DFT results

BaAuAs (No. 194), holes in the valence band by r2SCAN + spin-orbit coupling (remark: The undoped crystal's own electrons and holes change the coefficient by 10 μV/K or more up to 10²⁰ per cm³ at 300 K, up to 10²⁰ at 600 K and up to 10²⁰ at 900 K, and the second set's often at heavier doping and lower temperature too. Those values, of which some even have their sign reversed, hang on the overlap, and on giving electrons and holes the same relaxation time. r2SCAN can close a real gap) → Seebeck coefficient at 900 K and a carrier concentration of 1e+18 cm⁻³ -24 μV/K, Seebeck coefficient at 900 K and a carrier concentration of 1e+19 cm⁻³ -22 μV/K, Seebeck coefficient at 900 K and a carrier concentration of 1e+20 cm⁻³ 5 μV/K, Seebeck coefficient at 900 K and a carrier concentration of 1e+21 cm⁻³ 59 μV/K